Calculated properties

At the PBEsol on HSE06 geometries level, Al on In's site next to Mg on In's site in bixbyite In2O3 (space group Ia-3) (charge 0, spin 1/2, on the In site with 6 O at a mean 2.18 Å and the In site with 6 O at a mean 2.19 Å, about C1 symmetry, nucleus: In with 6 O at 2.10 to 2.26 Å, 3.93 Å from the atom with the most spin) (remark: a lower, rearranged state exists; the isotropic part lacks core polarization) shows an isotropic ¹¹⁵In hyperfine coupling a of -40.0 MHz and an axial ¹¹⁵In hyperfine coupling b (A∥ = a + 2b) of 0.44 MHz.